Simulation summary

According to r²SCAN, the tetragonal Ti₂Ga₃ (121) surface (space group P4/m) has a work function φ of 4.37 eV.
According to r²SCAN, the sigma-phase Ta₂Ir (301) surface has a work function φ of 3.95 eV.
At the r²SCAN level, the (01-18) surface of Fe3Co2 (space group R-3m) shows a work function φ of 4.51 eV.
According to r²SCAN, the monoclinic Hf₂CoGe₂ (001) surface (space group C2/m) (nonmagnetic calculation) has a work function φ of 3.95 eV.
At the r²SCAN level, the monoclinic WGeAs (20-1) surface (space group C2/m) shows a work function φ of 4.76 eV.
At the r²SCAN level, the (210) surface of Pr2HgSi2 (space group P4/mbm) shows a work function φ of 3.80 eV.
According to r2SCAN+rVV10, the (0001) surface of Pr5AgSn3 (space group P63/mcm) has a work function φ of 2.93 eV.
At the r²SCAN level, the C15b Laves phase MgCu₄Sn (110) surface shows a work function φ of 4.22 eV.
According to r²SCAN, the orthorhombic HfCuGe (001) surface (space group Pnma) has a work function φ of 4.54 eV.
At the r²SCAN level, the cubic LiRuIn₂ (110) surface (space group Fm-3m) shows a work function φ of 4.24 eV.
According to r²SCAN, the (103) surface of Zr4AuIn3 (space group P4/mmm) has a work function φ of 4.05 eV.
According to r²SCAN, the L21 Ir₂MnGa (110) surface has a work function φ of 4.91 eV.
According to r²SCAN, the monoclinic Sc₃BC₃ (010) surface (space group C2/m) has a work function φ of 3.78 eV.
At the r²SCAN level, the tetragonal Fe₄Co (130) surface (space group I4/m) shows a work function φ of 3.89 eV.
At the r²SCAN level, the (211) surface of La3Al (space group Pm-3m) shows a work function φ of 2.84 eV.
According to r²SCAN, the tetragonal Lu₂Ag₂Sn (211) surface (space group P4/mbm) has a work function φ of 3.87 eV.